{"compound": "Ca3MnGa3Ge2", "space_group": "P-62m", "system": "(10-10) face, 12.0-Å-thick slab", "method": "HISS", "remark": "doubtful: it includes the strain energy of another functional's geometry", "γ_surf [J/m2]": 0.96}
{"compound": "ordered PbSe0.5Te0.5", "space_group": "Pmn2_1", "system": "(010) face, 12.6-Å-thick slab", "method": "PBEsol", "γ_surf [J/m2]": 0.20}
{"compound": "Mg2B", "space_group": "C2/m", "system": "(100) face, 10.8-Å-thick slab", "method": "PET-OMAD-S (machine-learned potential)", "γ_surf [J/m2]": 1.14}
{"compound": "Zr2CoGe", "space_group": "P21/m", "system": "(010) surface, 11.2 Å film", "method": "HISS", "remark": "doubtful: it includes the strain energy of another functional's geometry", "γ_surf [J/m2]": 1.90}
{"compound": "TiIrZn2", "space_group": "P2_1/m", "system": "(001) face, 10.0-Å-thick slab", "method": "r2SCAN", "γ_surf [J/m2]": 1.39}
{"compound": "Ti5In2Sb", "space_group": "I4/mmm", "system": "(100) face, 8.3-Å-thick slab", "method": "HSE12s", "remark": "doubtful: it includes the strain energy of another functional's geometry", "γ_surf [J/m2]": 1.57}
{"compound": "Ba2Au6Ge3", "space_group": "P-62m", "system": "(10-10) surface, 6.8 Å film", "method": "HSE06", "remark": "doubtful: it includes the strain energy of another functional's geometry", "γ_surf [J/m2]": 0.66}
{"compound": "BaMgAgGa", "space_group": "R3m", "system": "(11-20) face, 9.4-Å-thick slab", "method": "HSE06", "remark": "doubtful: it includes the strain energy of another functional's geometry", "γ_surf [J/m2]": 0.60}
{"compound": "zircon-type thulium orthovanadate", "system": "(100) face, 7.1-Å-thick slab", "method": "MACE-MPA-0 (machine-learned potential)", "γ_surf [J/m2]": 0.63}
{"compound": "Au3Al2", "space_group": "Pnma", "system": "(100) surface, 17.9 Å film", "method": "PET-OMat-S (machine-learned potential)", "γ_surf [J/m2]": 1.03}
{"compound": "La3AuS6", "space_group": "P-1", "system": "(110) surface, 3.6 Å film", "method": "r2SCAN", "γ_surf [J/m2]": 0.55}
{"compound": "ScOsGe", "space_group": "P-62m", "system": "(10-10) surface, 18.0 Å film", "method": "HSE06", "remark": "doubtful: it includes the strain energy of another functional's geometry", "γ_surf [J/m2]": 2.35}
{"compound": "Sc5Bi4Te", "space_group": "I4/m", "system": "(100) face, 9.3-Å-thick slab", "method": "r2SCAN+SOC", "remark": "doubtful: it includes the strain energy of another functional's geometry", "γ_surf [J/m2]": 0.69}
{"compound": "Pt3Pd7", "space_group": "C2/m", "system": "(100) face, 13.7-Å-thick slab", "method": "MS-PBEl", "remark": "doubtful: it includes the strain energy of another functional's geometry", "γ_surf [J/m2]": 1.93}
{"compound": "cryolite-type sodium hexafluoroscandate", "system": "(001) face, 8.1-Å-thick slab", "method": "HSE06", "γ_surf [J/m2]": 0.39}
{"compound": "Ba3Ge4", "space_group": "Immm", "system": "(010) face, 12.4-Å-thick slab", "method": "optB88-vdW", "remark": "doubtful: it includes the strain energy of another functional's geometry", "γ_surf [J/m2]": 0.84}